Simulation summary

## zinc blende InAs, F_As center, charge state 0, optimized geometry with off-center F, similar to an interstitial-vacancy complex
r²SCAN results
distance from F to In (the 2 nearest In among the neighbors of F and of its starting site): 2.23 Å
distance from F to In (the 3rd to 4th nearest In among the neighbors of F and of its starting site): 3.16 Å

## zinc-blende InP [F-43m], interstitial F, charge -1
PBEsol results
distance from F to In (the 4 nearest In): 2.42 Å
stretching force constant between F and In (the 4 nearest In): 0.5 eV/Å²
distance from F to P (the 6 nearest P): 3.05 Å
stretching force constant between F and P (the 6 nearest P): 1.3 eV/Å²